DFT results

formula	symmetry	system	method	remark	result
Si(110) covered with adsorbed H	-	loss peak (mostly the Si-H stretch of SiH bonded to three Si) in the infrared difference spectrum (after less before, reacting groups only, field normal to the surface, 20 cm-1 line width) of the step H* + H* → H2(g) (at two bonded surface atoms (Si-H and Si-H)), supercell cross-section 1.3 nm²	r²SCAN+rVV10	not checked against measurements; this method's intensities are noisy on Si and Ge, and weak ones by twofold or more; the product may have lower forms	magnitude of the negative IR difference peak per cell, as the intensity of one line of equal height 21 km/mol
neutral Ag atom interacting with a neutral Lu atom in vacuum	-	lowest electronic state found, unrestricted calculation	scalar-relativistic r²SCAN	spin-contaminated, so the true ground state's may differ	number of spin-up minus spin-down electrons with the atoms 0.4 Å apart 0.00
CH3C(CH3)O adsorbed on Si-terminated C49-TiSi2(021) (axes a < c < b)	-	-	rev-vdW-DF2	the surface itself rearranges	change in zero-point vibrational energy (ZPVE) upon adsorption 0.05 eV; net QTAIM charge on the adsorbate -1.06 e; Δφ on adsorption at 1.36 nm² per adsorbate -0.36 eV; wavenumber of the stiffest harmonic adsorbate mode 3008 cm⁻¹
unmodified TiN (100) surface	-	ordered monolayer of the phosphonic acid C4H11O3P (R-PO(OH)2 → RPO3* + H2, R = butyl), surface density 3.74 molecules per nm², 1 in each cell	BEEF-vdW on rev-vdW-DF2 geometries	this kind of calculation missed its lab check; such changes were mostly too negative	work function change upon coating 0.77 eV
amorphous SiO$_{2}$ surface with 4.1 OH groups per nm²	-	band of the Si-O stretch of OH bonded to Si (mixed with the bend of OH bonded to Si; the higher in wavenumber of 2 such; one mode per cell) at the reacting site after the step O-H* + SiMe3Cl → O-SiMe3* + HCl, supercell cross-section 1.5 nm²	rev-vdW-DF2	not checked against measurements; one small patch, and a learned potential made the glass; the product may have lower forms	infrared intensity per cell for polarization perpendicular to the surface 110 km/mol
oxygen vacancy near the Al$_{2}$O$_{3}$/GaN(0001) interface	-	2.7 Å into the amorphous Al2O3 from interface 1, the Ga face, (0001), of GaN against Al2O3, total charge +1, reaction: H in the O vacancy → the vacancy + H on a nearby anion	HISS	one path at one site in one model; not checked against measurements	barrier for the forward reaction 2.34 eV; reverse activation energy 0.79 eV; reaction energy, ΔE 1.55 eV
rhombohedral perovskite LaAlO$_{3}$	-	oxygen divacancy (VO–VO), most stable geometry for each charge state	DD-r²SCAN	rough, as the host's stress is far from linear; the supercell may bias an open shell's anisotropy; not checked against measurements	strain derivative of the defect formation energy, dE_f/dε, for biaxial tension in the (001) plane, q = +1, E$_{F}$ at the VBM 22 meV/%; strain derivative of the defect formation energy for uniaxial stress along [100] (tensile strain positive), charge state +1, E$_{F}$ at the VBM, minimum over defect orientations 3 meV/%; max. dE_f/dε over orientations (uniaxial stress ∥ [100], tensile ε > 0, q = +1, E$_{F}$ = E$_{VBM}$) 7 meV/%
Ru(CF3C(O)CC(CF3)O)(hfac)(CO)2 adsorbed on Ru(0001)	-	hfac: hexafluoroacetylacetonate	RPBE//rev-vdW-DF2	the same calculation in rev-vdW-DF2 missed its lab check	E$_{form}$ (ref. Ru(s), CH$_{4}$(g), H$_{2}$O(g), HF(g), H$_{2}$(g)) 27.57 eV
Mo-doped Janus 2H-MoSSe monolayer, Mo on the S sublattice, free-standing	-	-	r²SCAN+rVV10+SOC	such values missed their lab check	ε(+1/0) − E$_{v}$ 0.35 eV; E$_{c}$ − ε(+1/0) 1.25 eV; charge-state transition energy E(+1/0) on the absolute vacuum scale -5.47 eV; ε(0/-1) − E$_{v}$ 1.26 eV; E$_{c}$ − ε(0/-1) 0.33 eV; charge-state transition energy E(0/-1) on the absolute vacuum scale -4.55 eV
cyclic CCHCH(O)CHCHCH adsorbed on the Mo(321) surface	-	-	rev-vdW-DF2	this method missed its lab check	formation energy taking H$_{2}$O(g), CH$_{4}$(g) and H$_{2}$(g) as reference states 4.35 eV
NH$_{2}$/NH-terminated a-Si$_{3}$N$_{4}$ (4.3 NH$_{2}$ nm⁻², 4.3 NH nm⁻²)	-	I atom (bonded to Hf; one of 4 alike) of intact adsorbed HfI4, at a coverage of 0.86/nm²	HSE06 ΔSCF on r²SCAN+rVV10 geometries	its lab check passed, but had no case like this; one small patch, and a learned potential made the glass; the surface is metastable, as it has a lower form; at best metastable, as a reacted form is lower	I 3d5/2 core ionization energy (relative to the vacuum level of the surface with no adsorbate, calibrated using one experimental peak) 623.00 eV
N occupying the oxygen site in underdense a-InGaZnO$_{4}$ (ρ = 5.24 g cm⁻³)	-	charge 0, with N bonded to Ga at 1.88 Å, Zn at 1.90 Å, In at 2.16 Å	r²SCAN	a learned potential made the glass	Bader charge of that N -1.16 e
NH$_{2}$ adsorbed at the fluorinated (10$\bar{1}$0) face of wurtzite ZnO, 11.9 F per square nanometre	-	molecular adsorption, coverage 0.75 nm⁻²	r²SCAN+rVV10	the gap nearly closes, so it's sensitive to the cell and method; the surface is metastable, as it has a lower form; a bond of the surface opens	shortest adsorbate–surface N–Zn distance 1.98 angstrom; maximum adsorption-induced N–H bond length change -0.007 angstrom
wurtzite AlN with Sb on 8.33% of the cation sites	-	stress-free, one quasi-random Al44Sb4N48 cell	HSE06	not checked against measurements	a-axis lattice constant 3.141 angstrom; c 5.087 angstrom
AlF$_{3}$/α-AlF$_{3}$(01$\bar{1}$2) with one AlF$_{3}$ unit added	-	ligand transfer F* + AlCl2(CH3) → Cl* + AlFCl(CH3), which hands Cl to the added Al atom (originally bonded to 5 F), 1.92 nm^2 surface supercell	ωB97M-V//r²SCAN+rVV10	not checked against measurements	ΔE$_{ads}$ before reaction (negative if bound) -2.73 eV; reaction energy from the separated reactants to the separated products 0.27 eV; E(adsorbed products) − E(separated reactants) -1.55 eV; desorption energy of the volatile product 1.82 eV; ΔE$_{r}$ between separated reactants and separated products, surface in its lowest-lying structure found 0.05 eV
the gas-phase dissociative electron attachment e⁻ + GeHI → GeH + I⁻	-	-	CCSD(T)//ωB97X-D3(BJ)	not checked against measurements	thermodynamic threshold energy at 0 K -0.21 eV
the gas-phase dissociative electron attachment e⁻ + FCO → CF + O⁻	-	-	ωB97M-V//ωB97X-D3(BJ)	not checked against measurements	thermodynamic threshold energy at 0 K 5.39 eV
isolated Rh adatom at an Co-alloyed A-type step edge on Rh(111) (Co in alternate edge sites)	-	-	transition-state theory on r²SCAN+rVV10 with PBEsol's prefactor	this method missed its lab check on barriers; the added element's arrangement is assumed	adatom jump rate per path on the terrace at 25 °C 2e+10 s⁻¹; adatom jump rate per path on the terrace at 100 °C 5.1e+10 s⁻¹
anatase TiO2 with 2 Ge for Ti in 8 formula units	-	one quasi-random cell, stress-free, space group C2/m, the ideal anatase cell's axes a ≤ b	LDA	not checked against measurements	a-axis lattice constant 3.708 angstrom; b lattice parameter 3.725 angstrom; lattice constant c 9.461 angstrom; volume per formula unit 32.67 Å3; maximum absolute deviation of the lattice angles α, β, γ from 90° 0.2 °
amine-functionalized monoclinic HfO$_{2}$(001) bearing 3.8 bridging NH$_{2}$ and 3.8 bridging OH groups per square nanometer	-	(dimethylamino)trimethylsilane adsorbed, 10 Pa gas pressure, 1.06 nm² cell	transition-state theory on rev-vdW-DF2//r²SCAN+rVV10	not checked against measurements; the slab has a lower form	log10 of the equilibrium fractional coverage by the intact molecule at 250 °C, ignoring reactions -8.4
gas-phase reaction ScCp2H → ScCp2 + H	-	-	PBE0-D3(BJ)	-	initial-state Sc-H bond length for the ligand that is lost 1.828 angstrom; total Wiberg-Mayer bond order to the leaving ligand 0.76; relaxed force constant of the bond that breaks 129 N/m; net charge on the dissociating ligand in the undissociated reactant from Bader analysis -0.61 e; D$_{e}$ to unrelaxed fragments 297 kJ/mol
adsorbed tin cluster of 4 atoms on graphene	-	lowest total energy among the structures sampled, no cluster-surface reaction	PBEsol	the same calculation in r2SCAN+rVV10 missed its lab check; the program warned about an electronic state	per-atom atomisation energy of the adsorbed cluster into gas-phase atoms, leaving the clean slab 2.56 eV
5-layer stack of BN in Ab Bc Ab Ba Ac stacking	-	stacking listed bottom to top, anions in uppercase	r²SCAN+rVV10	-	vdW gap d$_{vdW}$ between layers 1 and 2 from the bottom (atomic plane to atomic plane) 3.277 angstrom; vdW gap d$_{vdW}$ between layers 2 and 3 from the bottom (atomic plane to atomic plane) 3.261 angstrom; vdW gap d$_{vdW}$ between layers 3 and 4 from the bottom (atomic plane to atomic plane) 3.269 angstrom; vdW gap d$_{vdW}$ between layers 4 and 5 from the bottom (atomic plane to atomic plane) 3.275 angstrom
the reaction AlH(CH3)* → AlH* + CH3* on Al/Ni-terminated NiAl(110)	-	-	harmonic transition-state theory on rev-vdW-DF2	this method missed its lab check on barriers	log10 of the forward rate constant in s⁻¹ at 200 °C 1.5; log10 of the forward rate constant in s⁻¹ at 300 °C 3.3; log10 of the forward rate constant in s⁻¹ at 400 °C 4.5; log10 of the reverse rate constant in s⁻¹ at 300 °C, per site at unit coverages 11.3
sinoite (Si$_{2}$N$_{2}$O)	-	interstitial H complexed with substitutional C on the N site (H$_{i}$–C$_{N}$), charge -1, spin 1/2, about C1 symmetry, nucleus: Si with 1 O at 1.63 Å, 2 N at 1.73 to 1.75 Å and 1 C at 1.77 Å, 2.65 Å from the atom with the most spin	PBEsol on HSE06 geometries	this charge is never the stable one; the isotropic part lacks core polarization	A$_{iso}$(²⁹Si) 4.83 MHz; axial spin-dipolar term b of the ²⁹Si A-tensor (A∥ = a$_{iso}$ + 2b) -2.64 MHz
reaction AlCpI2* → AlCpI* + I* on Al/Sc-terminated Al3Sc(111)	-	-	optB88-vdW//rev-vdW-DF2	this method puts whole depositions too far uphill	reaction energy with each species adsorbed separately -0.03 eV
Hf(NMe2)4 adsorbed on GaN(0001), with OH on three in four of the top Ga atoms and H2O on the rest	-	coverage 0.95 per nm², reacted: split into HfC6H19N3 (with H from the surface, on O) and C2H7N (with H from the surface, unbound), 1 Hf-N bond opened	ωB97M-V//r²SCAN+rVV10	not checked against measurements; the slab has an unscreened polarization field; the surface is metastable, as it has a lower form; other products may be lower	reactive adsorption energy relative to the gas-phase molecule (negative = exothermic) -3.84 eV
Pd$_{2}$Be	I4/mmm, no. 139	-	TASK	not checked against measurements	ballistic conductance per unit area across the (001) plane 0.768 ×10¹⁵ S/m²; ballistic conductance per unit area across the (100) plane 0.843 ×10¹⁵ S/m²; ballistic conductance per unit area across the (110) plane 0.829 ×10¹⁵ S/m²; ballistic conductance per unit area across the (101) plane 0.820 ×10¹⁵ S/m²; ballistic conductance per unit area across the (111) plane 0.835 ×10¹⁵ S/m²; orientation-averaged ballistic conductance per unit area 0.820 ×10¹⁵ S/m²
gaseous TiCl4(OH2)	-	name: aquatetrachlorotitanium	binary-encounter-Bethe (BEB) theory on Hartree-Fock orbitals with an ωB97M-V threshold	not checked against measurements; Hartree-Fock's electronic state may differ from DFT's	total electron-impact ionization cross section at 12 eV 0.205 Å²; total electron-impact ionization cross section at 15 eV 1.73 Å²; total electron-impact ionization cross section at 20 eV 5.91 Å²; total electron-impact ionization cross section at 30 eV 11.5 Å²; total electron-impact ionization cross section at 50 eV 16.1 Å²; total electron-impact ionization cross section at 70 eV 17.1 Å²
S on O's site in free-standing monolayer SnO	-	-	r²SCAN+rVV10	a lower bound, as the guest's own compounds aren't counted; not checked against measurements	E^f[D^0] at the Sn-rich limit, with α-S as the S reservoir 0.02 eV; E^f[D^0] at the O-rich limit, with α-S as the S reservoir 2.65 eV
BaPd$_{2}$Bi$_{2}$	P2$_{1}$/m, no. 11	after r2SCAN structural relaxation, unit cell with b < a < c	r²SCAN+SOC + Boltzmann transport with a constant mean free path	the same calculation in r2SCAN missed its lab check; without dispersion, so weakly bound layers or chains may lie too far apart; so anisotropic that a polycrystal's value can lie far from the mean	1/(e·abs(mean R$_{H}$)) at 295 K 3.47 ×10²² cm⁻³; 295 K Hall mobility per nm of MFP 0.754 cm2/V·s
monoclinic (P21/c) ZrO2 with Ti on 9.38% of the cation sites	-	stress-free, one quasi-random Zr29Ti3O64 cell	PBEsol	not checked against measurements	energy referenced to the polar Pca21 structure -55.8 meV per formula unit